Calculated properties

[r2SCAN] TlReO₃ [Cmcm, #63]: total magnetic moment per atom = 0.0 μB/atom
[r2SCAN0] Ba₃Si₆O₁₂N₂ [P3̄, #147]: total magnetic moment per atom = 0.0 μB/atom
[r2SCAN+rVV10] La₈CoTe₇ [Fm3̄m, #225]: total magnetic moment per atom = 0.0 μB/atom
[r2SCAN+U] Tm₂V₂O₇ pyrochlore (remark: 4f moments left out): total magnetic moment per atom = 0.2 μB/atom
[HSE06] GaCrO₄ [Cmcm, #63]: total magnetic moment per atom = 0.0 μB/atom
[r2SCAN+rVV10] Mo3S8 [P3m1]: total magnetic moment per atom = 0.0 μB/atom
[r2SCAN] Ba₃₅GdInGe₁₅O₄ [Pm, #6]: total magnetic moment per atom = 0.0 μB/atom
[r2SCAN+rVV10] Hg₂(HF)(OH)₂F₂ [P2₁, #4]: total magnetic moment per atom = 0.0 μB/atom
[r2SCAN+rVV10] Ni₂GeAs [R3̄m, #166]: total magnetic moment per atom = 0.0 μB/atom
[r2SCAN] BeRe₃N₆ [Cmc2₁, #36]: total magnetic moment per atom = 0.0 μB/atom
[HSE06] FeNbO₄ [Cc, #9]: total magnetic moment per atom = 0.0 μB/atom
[r2SCAN] BaSr2Cu2Sc2O5Se2 [I4/mmm]: total magnetic moment per atom = 0.0 μB/atom